First-principles data

4H-SiC (P63mc), Si on C's site next to vanadium (V, which isn't a vacancy) on Si's site, 4H polytype, charge +2, spin 1/2, on the hexagonal site of C and the hexagonal site of Si, about Cs symmetry, nucleus: Si with 4 C at 1.82 to 1.95 Å and 1 V at 2.42 Å, 2.42 Å from the atom with the most spin, mean of 2 alike; DD-PBE0 on HSE06 geometries (remark: the isotropic part lacks core polarization); ²⁹Si isotropic hyperfine coupling constant: 3.29 MHz; anisotropic ²⁹Si hyperfine constant b (A∥ = a + 2b): -1.29 MHz
diamond cubic Si (Fd-3m), Pt_Si–Liᵢ pair, charge -1, spin 1, about Cs symmetry, nucleus: Si with 4 Si at 2.36 Å, 5.96 Å from the atom with the most spin, mean of 4 alike; DFT-HSE06 (remark: the ground state is unsure; sensitive to the k-mesh; the isotropic part lacks core polarization); ²⁹Si isotropic hyperfine coupling constant: -16.8 MHz; anisotropic ²⁹Si hyperfine constant b (A∥ = a + 2b): -1.80 MHz